r2SCAN gives an O atom (bonded to 2 Ga and 2 Zn; 3.22 Å from the defect) at an O vacancy holding two H (charge +2; as one H on metal and a hydroxyl; the missing O was bonded to 3 Zn; nearest metals Zn at 1.8 Å, Zn at 2.2 Å, Zn at 2.5 Å, Zn at 3.2 Å and In at 3.7 Å) in a-InGaZnO4 cooled at a rate of 270 × 10¹² K/s (remark: such values missed their lab check; a learned potential made the glass) a nuclear quadrupole coupling constant C_Q of ¹⁷O of 3.68 MHz and an electric-field-gradient (EFG) asymmetry η of 0.72. r2SCAN+rVV10 gives Si(100)-(2×1) with one H on each dimer atom and adsorbed SiI4 (molecular adsorption, coverage 0.85 nm⁻²) an adsorbate charge state from Bader charge analysis (net charge, electron gain negative) of 0.02 e and an adsorption-induced change in vacuum level, ΔE_vac of -0.04 eV. r2SCAN+rVV10 predicts that a C atom (bonded to 3 H and O) of gaseous methoxo(methyl)bis(methylcyclopentadienyl)zirconium (Zr(MeCp)2Me(OMe)) (isolated molecule) has a d_C-H of 1.10 Å and a d_C-O of 1.39 Å. r2SCAN ΔSCF on r2SCAN+rVV10 geometries predicts that a Cl atom (bonded to Si; Cl-Si 2.11 Å) of intact adsorbed SiCl4 on pristine (-111) facet of m-HfO2 (adsorbed at a surface density of 0.76 × 10¹⁴ per cm²) (remark: its lab check passed, but had no case like this; at best metastable, as a reacted form is lower) has a Cl 2p3/2 BE (vs. E_vac of the adsorbate-free surface, one-point calibration to experiment) of 204.26 eV. rev-vdW-DF2 gives Ti(CH2)(a) → Ti(a) + CH2(a) on the Al3Ti(110) surface terminated by Al (remark: this method missed its lab check; the program warned about an electronic state) a forward barrier E_a,fwd, referenced to the adsorbed reactant of 0.74 eV. scalar-relativistic CCSD(T) gives the isolated neutral Sn–Re diatomic system (ΔE = E_pair − ΣE_atom, lowest electronic state identified) (remark: not checked against measurements; lacks spin-orbit coupling, which matters here) an interatomic potential energy U(r) at r = 1.1 Å of 189.4 eV, an interatomic potential energy U(r) at r = 1.2 Å of 124.3 eV, an interatomic potential energy U(r) at r = 1.3 Å of 82.08 eV, an interatomic potential energy U(r) at r = 1.4 Å of 54.53 eV, an interatomic potential energy U(r) at r = 1.5 Å of 36.02 eV and an interatomic potential energy U(r) at r = 1.6 Å of 23.62 eV. CCSD(T)//ωB97X-D3(BJ) gives the gas-phase dissociation BuPO3H2 → CH2CH2P(O)(OH)2 + C2H5 (parent molecule: butylphosphonic acid) (remark: not checked against measurements) a ΔE_diss(0 K) of 3.76 eV. r2SCAN+rVV10//rev-vdW-DF2 predicts that a CHCHCHCCH surface species on NiSi(010) with Ni and Si in the outermost layer (axis lengths b < a < c) (remark: the same calculation in rev-vdW-DF2 missed its lab check) has a formation energy (reference species: CH4(g), H2(g)) of 5.57 eV. HSE06 on r2SCAN geometries predicts that an O atom (bonded to 2 In, 1 Ga and 1 Zn; 3.73 Å from the defect) at interstitial H (charge +1; as a hydroxyl; nearest metals Ga at 2.5 Å, In at 2.6 Å, Zn at 2.7 Å, Ga at 2.9 Å and Ga at 3.3 Å) in amorphous In-Ga-Zn oxide (In:Ga:Zn = 1:3:2) (remark: such values missed their lab check; a learned potential made the glass; the sign means little, as η is near 1) has a nuclear quadrupole coupling constant C_Q of ¹⁷O of -1.62 MHz. rev-vdW-DF2 gives an ordered monolayer of the thiol C7H8S (R-SH → RS* + ½ H2, R = benzyl) on bare (111)-oriented copper surface (molecular coverage 4.55 nm⁻², 2 per periodic cell) (remark: this kind of calculation missed its lab check; without the metal adatoms that real thiolates bind; such tilts were far too large) an average tilt of the tails away from the perpendicular to the surface of 16 °. r2SCAN on r2SCAN+rVV10 geometries predicts that an isolated ZnO(100) slab of 6 cation planes built from the B1 (Fm-3m) phase (uncovered surfaces) (remark: not checked against measurements) has a surface formation energy (mean of both faces) of 0.82 J/m^2, an energy above the bulk wurtzite phase (P63mc) of 359.1 meV per cation, an energy of the crystal that it was cut from relative to the bulk wurtzite (P63mc) phase of 203.3 meV per cation and a size of the vacuum-level shift from one face to the other of 0.01 eV. PBEsol ΔSCF on r2SCAN+rVV10 geometries gives a C atom (in C10H9Ru; bonded to H, 2 C and Ru, and to Ru of the surface) of the adsorbed product of the step RuCp2 → C10H9Ru* + H* (RuCp2 dissociates at a C-H bond of a ring) on Ru(0001) surface with a 1/4 ML p(2×2) oxygen adlayer in hcp hollow sites (adsorbed at a surface density of 0.99 × 10¹⁴ per cm²) (remark: not checked against measurements; the product may have lower forms) a ΔBE(C 1s) vs. C bonded to H, 2 C and Ru in RuCp2(g) after adding Φ of the adsorbate-free surface of -0.45 eV. HSE06 predicts that interstitial O near the Si(110)/SiO2 interface (2.0 Å into the Si from interface 1, bonded to 2 Si at charge 0) (remark: one site in one model; shallow levels aren't counted) has a defect charge stable across the Si bandgap of 0.00 e. HSE06 + Boltzmann transport with a constant mean free path gives SrMgPt intermetallic (space group Pnma) (after r2SCAN structural relaxation, unit cell with b < a < c) (remark: not checked against measurements) a [ρ(B) − ρ(0)]/ρ(0) (orbital, B ⊥ J, mean of three axes, Bλ = 100 T nm) of 2.5 %, a [ρ(B) − ρ(0)]/ρ(0) (orbital, B ⊥ J, mean of three axes, Bλ = 1000 T nm) of 53 %, a longitudinal orbital MR (three-axis average, field × mean free path = 100 T nm) of 0.93 % and a longitudinal orbital MR (three-axis average, field × mean free path = 1000 T nm) of 13 %. r2SCAN ΔSCF predicts that an O atom (neighbours Ga at 1.84 Å (which has 4 O), Zn at 2.11 Å (4 O), Zn at 2.17 Å (4 O), In at 2.19 Å (5 O)) in amorphous multicomponent oxide with In, Ga and Zn cations in a mole ratio of 1:3:6 (pristine structure from quench run 1) (remark: not checked against measurements; a learned potential made the glass) has an O 1s core-level binding energy shift relative to the O average in the defect-free film of -0.05 eV. transition-state theory on rev-vdW-DF2//r2SCAN+rVV10 predicts that the reaction [C4H10O3P]H* + Hf(NEtMe)4 → [C4H10O3P]Hf(NEtMe)3* + HNEtMe (Hf(NEtMe)4 = tetrakis(ethylmethylamido)hafnium) at a full inhibitor layer of butylphosphonic acid (bound by BuPO3H2 → PC4H10O3* + ½ H2; 5.4 per nm²), less one molecule per cell, on W (110), bare (in-plane cell area 1.48 nm², pressure of the gas 10 Pa) (remark: not checked against measurements; a higher saddle may lie on the way; an unconfirmed saddle; the reference layer relaxed to a lower form; with estimated vibrations) has an Arrhenius activation energy referenced to the adsorbed state at 250 °C of 0.87 eV, a base-10 logarithm of the unimolecular rate constant from the adsorbed state in s⁻¹ at 250 °C of 1.0 and a log10 of the fraction of impinging molecules that react at 250 °C of -14.8. r2SCAN with semicore states predicts that an O atom (bonded to 2 In and 2 Zn at 2.00 to 2.19 Å) in amorphous In-Ga-Zn oxide (In:Ga:Zn = 2:1:1) (defect-free, quenched sample 4) (remark: such values missed their lab check; a learned potential made the glass) has a nuclear quadrupole coupling constant C_Q of ¹⁷O of 3.01 MHz. rev-vdW-DF2 gives RuH(PF3)2* on Al-terminated RuAl(100) (remark: this method missed its lab check) an energy of formation from Ru(s), HF(g), PH3(g) and H2(g) of -6.00 eV. HSE06 gives vacant O site near the boundary between non-crystalline SiO2 and non-crystalline InGaZnO4 (model 2) (interface 1, depth 0.4 Å into a-SiO2, CN(In) = 2, CN(Si) = 1) (remark: one site in one model; a metastable level; includes a wider rearrangement of the stack; this method missed its lab check) a defect level (+2/+1) above E_V of a-InGaZnO4 of 1.72 eV, an E_CBM(a-InGaZnO4) − ε(+2/+1) of 0.91 eV, a defect level (+2/+1) above E_V of a-SiO2 of 3.16 eV, an E_CBM(a-SiO2) − ε(+2/+1) of 4.31 eV, a defect level (+1/0) above E_V of a-InGaZnO4 of 1.39 eV and an E_CBM(a-InGaZnO4) − ε(+1/0) of 1.24 eV. HSE06-D3(BJ)//r2SCAN+rVV10 predicts that the reaction SiMe3(NMe2) → SiMe3* + NMe2* (SiMe3(NMe2) = (dimethylamino)trimethylsilane) on a-TiO2 slab with 4.1 surface OH per nm² (lateral cell area: 1.46 nm²) (remark: not checked against measurements; one patch of a glass that a learned potential made) has a ΔE, separated reactants → adsorbed products, annealed surface of -1.46 eV. r2SCAN+rVV10 predicts that a loss peak (mostly the O-H stretch of hydrogen-bonded OH bonded to Si; the higher in wavenumber of 2 such) in the infrared difference spectrum (after less before, reacting groups only, field normal to the surface, 20 cm-1 line width) of the step Hf-O-H* + ZrCl4 → Hf-O-ZrCl3* + HCl (earlier: HfCl4 binds at O-H and loses Cl as HCl, then H2O replaces the grafted group's Cl with OH, releasing HCl (three times)) on α-cristobalite SiO2(101) with 4.9 single silanols per nm² (1.6 nm² cell) (remark: not checked against measurements; the product may have lower forms) has a lost infrared intensity, normalised to one cell and quoted for a single line of matching height of 380 km/mol. r2SCAN-D4//ωB97X-D3(BJ) gives the gas-phase dissociative ionization e⁻ + iPrCpH → C5H5⁺ (SMILES [C]1=CC=CC1) + iPr + 2 e⁻ (parent molecule: 1-isopropylcyclopentadiene) (remark: a ground state's spin is unsure) a 0 K thermochemical threshold energy of 12.45 eV. rev-vdW-DF2 gives the reaction CH2CNCH2* → CH2N* + CH2C* on Al-terminated θ-CuAl2(001) (remark: not checked against measurements; the surface itself rearranges) a ΔE_rxn (species adsorbed separately) of 0.06 eV. DD-r2SCAN + one-dimensional multiphonon theory with HSE06 coupling gives Ni_Si in 3C-SiC (space group F-43m) (spin state with total moment 0 μB for defect charge +2 and 1 μB for defect charge +1) (remark: such values missed their lab check badly, and real capture can be far faster) a direct multiphonon hole capture cross-section at 300 K, charge state +1 of 2.7e-17 cm².